Computed values

PBEsol ΔSCF on r²SCAN+rVV10 geometries predicts that a C atom (in C8H19N2OW; bonded to 3 H and C; one of 6 alike) of the adsorbed product of the step O-W(NtBu)2(NMe2)* + H2O → O-W(NtBu)2(OH)* + HNMe2 (earlier: W(NtBu)2(NMe2)2 binds at O-H and loses NMe2 as HNMe2) on hydroxylated monoclinic HfO2(-111), with 2.3 terminal OH and 2.3 bridging OH per nm² (coverage 0.76 per nm²) (remark: its lab check passed, but had no case like this; the product may have lower forms) has a core-level C 1s binding energy (from the vacuum level of the adsorbate-free surface, calibrated to one measured line) of 289.77 eV.